Computed values

* α-gallium(III) nitride, Ga vacancy, charge 0, spin 3/2, about C3v symmetry, nucleus: Ga with 4 N at 1.92 to 1.95 Å, 1.92 Å from the atom with the most spin, mean of 3 alike: DD-PBE0 on HSE06 geometries quadrupole coupling eQVzz/h of ⁶⁹Ga -7.05 MHz, net spin on the atom (in its Voronoi cell) -0.002 electrons
* β-gallia in C2/m, vacancy–Si complex (V(Ga)–Si(Ga)), charge -1, spin 1/2, on the Ga site with 4 O at a mean 1.84 Å and the Ga site with 4 O at a mean 1.84 Å, about Cs symmetry, nucleus: Ga with 4 O at 1.83 to 1.87 Å, 4.14 Å from the atom with the most spin, mean of 2 alike: hybrid DFT (HSE06) (remark: this charge is never the stable one; the sign means little, as η is near 1) quadrupole coupling eQVzz/h of ⁶⁹Ga 16.3 MHz, field-gradient asymmetry η 0.95